Computed values

With GGA-PBE, we obtain for Ti₂Mo₅CrN₈ (P3m1) (+1% (0001) biaxial strain) a lattice constant a of 2.878 Å, a lattice constant c of 22.16 Å, a density of 7.728 g/cm³, a mean distance to the nearest neighbour of 2.141 Å, a shortest distance from N to its first shell of neighbours of 2.080 Å and a longest distance from N to its first shell of neighbours of 2.249 Å.
Calculations on Al4P3As (Cm) (-2.4% uniaxial strain along [010]) with r²SCAN yield a longest distance from As to its first shell of neighbours of 2.444 Å and a mean transverse strain of 0.582 %.